Computed values

Pd4Te7S in R3 by PBEsol (remark: doubtful: it includes the strain energy of another functional's geometry) => energy of mixing from PdTe2 and PdS2 in the Pa-3 structure 33.19 meV/atom
Pd4Te3S5 in R3 by PBEsol (remark: doubtful: it includes the strain energy of another functional's geometry) => energy of mixing from PdTe2 and PdS2 in the Pa-3 structure 46.25 meV/atom